Simulation summary

Formula, Symmetry, Case, Functional, Energy of the first inflection in the boron K-edge XANES in the full core-hole (FCH) approximation [eV], Photon energy of the first B K-edge NEXAFS peak (FCH) [eV], X-ray absorption cross section at the first maximum of the boron K edge in the full-core-hole approximation [Mb], "B K-edge XAS energy at maximum intensity, E_max (FCH) [eV]"
monoclinic BaBOF3, No. 14, "element: B, hole: whole", "r2SCAN, with a whole hole", 197.0, 197.4, 13.276, 197.4